According to rev-vdW-DF2, the surface reaction MoO(OH)_ads → MoO_ads + OH_ads over Mo(321) (remark: this method missed its lab check) has an ETS − EIS, with the adsorbed reactant as initial state of 0.59 eV.

At the rev-vdW-DF2 level, the surface reaction CCH2CHCH(O)CHC_ads → CHCH(O)CHC_ads + CH2C_ads over Ru(0001) (remark: this method missed its lab check) shows an ETS − EIS, with the adsorbed reactant as initial state of 0.67 eV.

According to r2SCAN+rVV10//rev-vdW-DF2, the reaction Ir(hfac)* → Ir(CF3C(O)CC(CF3)O)* + H* on Ir(111) (hfac: hexafluoroacetylacetonate) (remark: the same calculation in rev-vdW-DF2 missed its lab check) has an ETS − EIS, with the adsorbed reactant as initial state of 1.02 eV.

At the rev-vdW-DF2 level, the elementary step CH3CH2C(O)CHCHC* + * → CH3CHC(O)CHCHC* + H* on Rh(211) (remark: this method missed its lab check) shows an ETS − EIS, with the adsorbed reactant as initial state of 0.45 eV.